formula  symmetry  case  method  remark  surface energy [J m-2]
Zn2AgBO4(0 1 0) surface  Pmn21  -  r2SCAN  -  0.57
PbCs2Br6(1 1 0) surface  Fm-3m  -  r²SCAN+rVV10  -  0.19
Mn3As2(1 0 0) surface  C2/m  -  r2SCAN  -  0.88
Cu2CdSiSe3S  Cm  (010) surface  r2SCAN  -  0.54
Cu5Mg(0001) surface  R32  -  r2SCAN  -  1.30
Bi2Pb5S8(1 1 1) surface  Cmcm  -  r2SCAN  -  0.33
Mn3WO6  R-3  (11-20) surface  r²SCAN+U+rVV10  -  1.06
Ge3Te4(10-14) surface  R-3m  -  r2SCAN  perhaps lowered by a distortion  0.21